Simulation summary

When GaAsO4 (C2221) is calculated with DFT (r2SCAN), the shear modulus (Hill average) is 21.43 GPa, the Young's modulus (Hill average) is 46.67 GPa, the Poisson's ratio (Hill average) is 0.089, the longitudinal speed of sound in a polycrystal is 3.493 km/s and the transverse speed of sound in a polycrystal is 2.347 km/s.
When Zn4SiGeO8 (C2/m) is calculated with rigid-ion Morse (force field), the shear modulus (Hill average) is 80.47 GPa, the Young's modulus (Hill average) is 210.8 GPa, the Poisson's ratio (Hill average) is 0.310, the longitudinal speed of sound in a polycrystal is 7.093 km/s, the transverse speed of sound in a polycrystal is 3.723 km/s and the elastic Debye temperature is 575.1 K.